Calculated properties

orthorhombic AuCuSn2 [Pnnm, No. 58] by DFT (LDA) → density of states within about 0.2 eV of the Fermi level 0.319 states/eV per atom